## gaseous Cr(CO)6, name: hexacarbonylchromium
B2GP-PLYP-D3(BJ)//ωB97X-D3(BJ) results
remark: this method's mean absolute error is over its lab check's limit; spin-contaminated
adiabatic electron affinity: 0.13 eV

## gaseous AlMe2(NC4H8), name: dimethyl(pyrrolidino)aluminium
ωB97M-V//ωB97X-D3(BJ) results
remark: not checked against measurements; the ion is at best metastable
adiabatic electron affinity: -0.30 eV
anion vertical detachment energy: 0.39 eV

## gaseous NiO2, name: nickel dioxide
r2SCAN-D4//ωB97X-D3(BJ) results
remark: a ground state's spin is unsure; this method's vertical and adiabatic electronic energies are in an impossible order, so at least one is poor
adiabatic electron affinity: 3.50 eV

## gaseous AlMe2(NEt2), name: (diethylamido)dimethylaluminium
CCSD(T)//ωB97X-D3(BJ) results
remark: not checked against measurements; the ion is at best metastable
adiabatic electron affinity: -0.18 eV
anion vertical detachment energy: 0.48 eV

## gaseous CrO2(NEtMe), name: (ethylmethylamido)dioxochromium
ωB97M-V//ωB97X-D3(BJ) results
remark: not checked against measurements
adiabatic electron affinity: 2.20 eV

## gaseous La(NH2)(NEtMe), name: amido(ethylmethylamido)lanthanum
ωB97M-V//ωB97X-D3(BJ) results
remark: not checked against measurements
adiabatic electron affinity: 0.61 eV

## gaseous Ga(NHtBu)2, name: bis(tert-butylamido)gallium
ωB97M-V//ωB97X-D3(BJ) results
remark: not checked against measurements
adiabatic electron affinity: 1.63 eV

## gaseous Mo(CO)3, name: tricarbonylmolybdenum
PBE0-D3(BJ)//ωB97X-D3(BJ) results
adiabatic electron affinity: 1.28 eV

## gaseous YH(NEtMe), name: (ethylmethylamido)hydridoyttrium
ωB97M-V//ωB97X-D3(BJ) results
remark: not checked against measurements
adiabatic electron affinity: 0.72 eV

## gaseous Zr(SiH3)(NMe2)2, name: bis(dimethylamido)(silyl)zirconium
ωB97M-V//ωB97X-D3(BJ) results
remark: not checked against measurements
adiabatic electron affinity: 0.57 eV

## gaseous GeH3(hmds), name: (bis(trimethylsilyl)amino)germane
B2GP-PLYP-D3(BJ)//ωB97X-D3(BJ) results
remark: not checked against measurements; the ion is at best metastable
adiabatic electron affinity: -0.58 eV
anion vertical detachment energy: 1.61 eV

## gaseous Sb(tBu)Cl, name: (tert-butyl)chloroantimony
ωB97M-V//ωB97X-D3(BJ) results
remark: not checked against measurements
adiabatic electron affinity: 1.51 eV

## gaseous CuBr2, name: copper dibromide
PBE0-D3(BJ)//ωB97X-D3(BJ) results
remark: the double hybrid and the other functionals disagree
adiabatic electron affinity: 3.92 eV

## gaseous As(NH2)(OtBu), name: amido(tert-butoxo)arsenic
ωB97M-V//ωB97X-D3(BJ) results
remark: not checked against measurements
adiabatic electron affinity: 0.85 eV